{"formula": "Ge2O3", "sg": "R-3", "case": "freestanding sheet, 1 monolayer", "xc": "r2SCAN+rVV10", "electron affinity χ [eV]": 1.9}